Simulation summary

monoclinic BaLaReN4 [No. 11]
functional: r²SCAN shifted to the HSE06 gap
RI (long-wavelength limit): 2.36
high-frequency dielectric constant: 5.55
refractive index at 589 nm: 2.47
zero-frequency electronic birefringence Δn(0): 0.094
birefringence (λ = 589 nm): 0.104
Abbe coefficient: 15

Ag2SnSe3 [Fdd2]
functional: r²SCAN+rVV10 shifted to the HSE06 gap
RI (long-wavelength limit): 2.92
high-frequency dielectric constant: 8.54
refractive index at 589 nm: 3.58
zero-frequency electronic birefringence Δn(0): 0.104
birefringence (λ = 589 nm): 0.189
direct absorption edge (α = 1 μm⁻¹): 1.39 eV

FrAlH4 [I41/amd]
functional: r²SCAN shifted to the HSE06 gap
RI (long-wavelength limit): 1.63
high-frequency dielectric constant: 2.65
refractive index at 589 nm: 1.65
zero-frequency electronic birefringence Δn(0): 0.001
birefringence (λ = 589 nm): 0.001
Abbe coefficient: 33

alpha-CuMoO4 [P-1]
functional: r²SCAN shifted to the HSE06 gap
RI (long-wavelength limit): 1.97
high-frequency dielectric constant: 3.89
refractive index at 589 nm: 2.02
zero-frequency electronic birefringence Δn(0): 0.069
birefringence (λ = 589 nm): 0.078
Abbe coefficient: 28

hexagonal FrAs4O6I [No. 191]
functional: r²SCAN+rVV10 shifted to the HSE06 gap
RI (long-wavelength limit): 2.03
high-frequency dielectric constant: 4.12
refractive index at 589 nm: 2.10
zero-frequency electronic birefringence Δn(0): 0.145
birefringence (λ = 589 nm): 0.168
Abbe coefficient: 21

C6H4O2NCl [P-1]
functional: r²SCAN+rVV10 shifted to the HSE06 gap
RI (long-wavelength limit): 1.81
high-frequency dielectric constant: 3.26
refractive index at 589 nm: 1.86
zero-frequency electronic birefringence Δn(0): 0.540
birefringence (λ = 589 nm): 0.612
Abbe coefficient: 21

monoclinic Na2Al2As3 [No. 14]
functional: r²SCAN shifted to the HSE06 gap
RI (long-wavelength limit): 2.80
high-frequency dielectric constant: 7.82
refractive index at 589 nm: 3.18
zero-frequency electronic birefringence Δn(0): 0.228
birefringence (λ = 589 nm): 0.284
direct absorption edge (α = 1 μm⁻¹): 1.96 eV

monoclinic RbTaCl6 [No. 15]
functional: r²SCAN+rVV10 shifted to the HSE06 gap
RI (long-wavelength limit): 1.94
high-frequency dielectric constant: 3.78
refractive index at 589 nm: 2.02
zero-frequency electronic birefringence Δn(0): 0.013
birefringence (λ = 589 nm): 0.019
Abbe coefficient: 16

trigonal ordered CaBr1.5Cl0.5 [No. 164]
functional: r²SCAN+rVV10 shifted to the HSE06 gap
RI (long-wavelength limit): 1.73
high-frequency dielectric constant: 3.01
refractive index at 589 nm: 1.76
zero-frequency electronic birefringence Δn(0): 0.032
birefringence (λ = 589 nm): 0.034
Abbe coefficient: 39

monoclinic NaMn5Cl12 [No. 12]
functional: r²SCAN+U+rVV10 shifted to the HSE06 gap
RI (long-wavelength limit): 2.40
high-frequency dielectric constant: 5.75
refractive index at 589 nm: 1.79
zero-frequency electronic birefringence Δn(0): 1.112
birefringence (λ = 589 nm): 0.396
direct absorption edge (α = 1 μm⁻¹): 0.59 eV

triclinic K2SrTh2Mo6O24 [No. 2]
functional: r²SCAN shifted to the HSE06 gap
RI (long-wavelength limit): 2.12
high-frequency dielectric constant: 4.52
refractive index at 589 nm: 2.19
zero-frequency electronic birefringence Δn(0): 0.059
birefringence (λ = 589 nm): 0.068
Abbe coefficient: 22

SrBiSe3 [C2/m]
functional: r²SCAN shifted to the HSE06 gap + spin-orbit coupling
RI (long-wavelength limit): 3.43
high-frequency dielectric constant: 11.8
refractive index at 589 nm: 3.35
zero-frequency electronic birefringence Δn(0): 0.759
birefringence (λ = 589 nm): 2.401
direct absorption edge (α = 1 μm⁻¹): 1.14 eV

orthorhombic FrCaAlF6 [No. 74]
functional: r²SCAN shifted to the HSE06 gap
RI (long-wavelength limit): 1.46
high-frequency dielectric constant: 2.12
refractive index at 589 nm: 1.46
zero-frequency electronic birefringence Δn(0): 0.004
birefringence (λ = 589 nm): 0.004
Abbe coefficient: 100

trigonal PbZnMnF6 [No. 163]
functional: r²SCAN+U shifted to the HSE06 gap
RI (long-wavelength limit): 1.60
high-frequency dielectric constant: 2.57
refractive index at 589 nm: 1.62
zero-frequency electronic birefringence Δn(0): 0.001
birefringence (λ = 589 nm): 0.000
Abbe coefficient: 43

rhombohedral Na4BiPu3S8 [No. 166]
functional: r²SCAN shifted to the HSE06 gap
RI (long-wavelength limit): 2.32
high-frequency dielectric constant: 5.39
refractive index at 589 nm: 2.46
zero-frequency electronic birefringence Δn(0): 0.235
birefringence (λ = 589 nm): 0.322
direct absorption edge (α = 1 μm⁻¹): 2.66 eV

orthorhombic BiZn2O2(PO4) [No. 62]
functional: r²SCAN shifted to the HSE06 gap
RI (long-wavelength limit): 1.91
high-frequency dielectric constant: 3.65
refractive index at 589 nm: 1.95
zero-frequency electronic birefringence Δn(0): 0.064
birefringence (λ = 589 nm): 0.073
Abbe coefficient: 39

NaLaP4O12 [P21/c]
functional: r²SCAN shifted to the HSE06 gap
RI (long-wavelength limit): 1.58
high-frequency dielectric constant: 2.50
refractive index at 589 nm: 1.59
zero-frequency electronic birefringence Δn(0): 0.032
birefringence (λ = 589 nm): 0.034
Abbe coefficient: 81

monoclinic SrLaFeSnO6 [No. 7]
functional: r²SCAN+U shifted to the HSE06 gap
RI (long-wavelength limit): 2.07
high-frequency dielectric constant: 4.27
refractive index at 589 nm: 2.12
zero-frequency electronic birefringence Δn(0): 0.018
birefringence (λ = 589 nm): 0.019
Abbe coefficient: 25

trigonal K3Ag(SO4)2 [No. 164]
functional: r²SCAN shifted to the HSE06 gap
RI (long-wavelength limit): 1.59
high-frequency dielectric constant: 2.54
refractive index at 589 nm: 1.61
zero-frequency electronic birefringence Δn(0): 0.018
birefringence (λ = 589 nm): 0.020
Abbe coefficient: 74

trigonal Ba3CaGe2O8 [No. 164]
functional: r²SCAN shifted to the HSE06 gap
RI (long-wavelength limit): 1.81
high-frequency dielectric constant: 3.29
refractive index at 589 nm: 1.84
zero-frequency electronic birefringence Δn(0): 0.059
birefringence (λ = 589 nm): 0.062
Abbe coefficient: 47

Li2BaTiSe4 [I-42m]
functional: r²SCAN+rVV10 shifted to the HSE06 gap
RI (long-wavelength limit): 2.38
high-frequency dielectric constant: 5.67
refractive index at 589 nm: 2.60
zero-frequency electronic birefringence Δn(0): 0.005
birefringence (λ = 589 nm): 0.030
direct absorption edge (α = 1 μm⁻¹): 2.58 eV

trigonal Rb3SrNi2F9 [No. 164]
functional: r²SCAN+U shifted to the HSE06 gap
RI (long-wavelength limit): 1.50
high-frequency dielectric constant: 2.25
refractive index at 589 nm: 1.51
zero-frequency electronic birefringence Δn(0): 0.003
birefringence (λ = 589 nm): 0.003
Abbe coefficient: 83

Cs3RbCd2H8 [P-3m1]
functional: r²SCAN shifted to the HSE06 gap
RI (long-wavelength limit): 1.73
high-frequency dielectric constant: 2.99
refractive index at 589 nm: 1.78
zero-frequency electronic birefringence Δn(0): 0.010
birefringence (λ = 589 nm): 0.011
Abbe coefficient: 21

half-Heusler ScPdBi [F-43m]
functional: r²SCAN shifted to the HSE06 gap
RI (long-wavelength limit): 4.67
high-frequency dielectric constant: 21.9
refractive index at 589 nm: 4.46
direct absorption edge (α = 1 μm⁻¹): 0.59 eV
calculated absorption onset energy minus bandgap: 0.24 eV
direct absorption edge (α = 10 μm⁻¹): 1.01 eV

orthorhombic Hg4As2O7 [No. 62]
functional: r²SCAN shifted to the HSE06 gap
RI (long-wavelength limit): 2.14
high-frequency dielectric constant: 4.57
refractive index at 589 nm: 2.26
zero-frequency electronic birefringence Δn(0): 0.114
birefringence (λ = 589 nm): 0.160
direct absorption edge (α = 1 μm⁻¹): 2.56 eV

trigonal Tl2Y2Te3Se [No. 156]
functional: r²SCAN+rVV10 shifted to the HSE06 gap
RI (long-wavelength limit): 2.90
high-frequency dielectric constant: 8.38
refractive index at 589 nm: 3.27
zero-frequency electronic birefringence Δn(0): 0.111
birefringence (λ = 589 nm): 0.117
direct absorption edge (α = 1 μm⁻¹): 2.76 eV

monoclinic MgGa2Br4 [No. 12]
functional: r²SCAN+rVV10 shifted to the HSE06 gap
RI (long-wavelength limit): 2.21
high-frequency dielectric constant: 4.90
refractive index at 589 nm: 2.35
zero-frequency electronic birefringence Δn(0): 0.232
birefringence (λ = 589 nm): 0.363
Abbe coefficient: 11

monoclinic CH7N3O4S [No. 14]
functional: r²SCAN+rVV10 shifted to the HSE06 gap
RI (long-wavelength limit): 1.59
high-frequency dielectric constant: 2.53
refractive index at 589 nm: 1.60
zero-frequency electronic birefringence Δn(0): 0.070
birefringence (λ = 589 nm): 0.074
Abbe coefficient: 63

Sr2MnPdO6 [R-3]
functional: r²SCAN+U shifted to the HSE06 gap
RI (long-wavelength limit): 3.66
high-frequency dielectric constant: 13.4
refractive index at 589 nm: 3.13
zero-frequency electronic birefringence Δn(0): 0.076
birefringence (λ = 589 nm): 0.103
direct absorption edge (α = 1 μm⁻¹): 1.08 eV

triclinic C7H14N2O4 [No. 2]
functional: r²SCAN+rVV10 shifted to the HSE06 gap
RI (long-wavelength limit): 1.60
high-frequency dielectric constant: 2.56
refractive index at 589 nm: 1.62
zero-frequency electronic birefringence Δn(0): 0.154
birefringence (λ = 589 nm): 0.164
Abbe coefficient: 48

triclinic manganic carbonate (Mn2(CO3)3) [No. 1]
functional: r²SCAN+U shifted to the HSE06 gap
RI (long-wavelength limit): 1.82
high-frequency dielectric constant: 3.31
refractive index at 589 nm: 1.99
zero-frequency electronic birefringence Δn(0): 0.218
birefringence (λ = 589 nm): 0.416
direct absorption edge (α = 1 μm⁻¹): 2.41 eV

cubic Cs2TlYbF6 [No. 225]
functional: r²SCAN shifted to the HSE06 gap
RI (long-wavelength limit): 1.51
high-frequency dielectric constant: 2.28
refractive index at 589 nm: 1.52
Abbe coefficient: 71
direct absorption edge (α = 1 μm⁻¹): 4.66 eV
calculated absorption onset energy minus bandgap: 0.05 eV